First-principles data

Mg₅STe₄ in R3m by DFT (PBE) -> conduction-band effective mass 0.23 m₀